tetragonal KCdSb (P4/nmm, tetragonal)
functional: r2SCAN with the gap of HSE06, with independent particles
optical constant k of the film at 365 nm: 1.94
film n at 365 nm: 2.99

GdRh2 (Fd-3m)
functional: r2SCAN, with independent particles
optical constant k of the film at 365 nm: 2.94
film n at 365 nm: 2.29

tetragonal Fe₅Al₄Si (P4/mmm, tetragonal)
functional: r2SCAN, with independent particles
optical constant k of the film at 365 nm: 2.32
film n at 365 nm: 2.54

orthorhombic Mn₃FeGe₂ (Ibam, orthorhombic)
functional: r2SCAN, with independent particles
optical constant k of the film at 365 nm: 2.32
film n at 365 nm: 2.22

LiPrGe (P4/nmm)
functional: r2SCAN, with independent particles
optical constant k of the film at 365 nm: 2.37
film n at 365 nm: 2.87

hexagonal TbZnAl (P6₃/mmc, hexagonal)
functional: r2SCAN, with independent particles
optical constant k of the film at 365 nm: 2.24
film n at 365 nm: 2.92

hexagonal Sc3In (P63/mmc)
functional: r2SCAN, with independent particles
optical constant k of the film at 365 nm: 2.19
film n at 365 nm: 2.10

NaSrHg (Pnma)
functional: r2SCAN+rVV10, with independent particles
optical constant k of the film at 365 nm: 1.73
film n at 365 nm: 0.41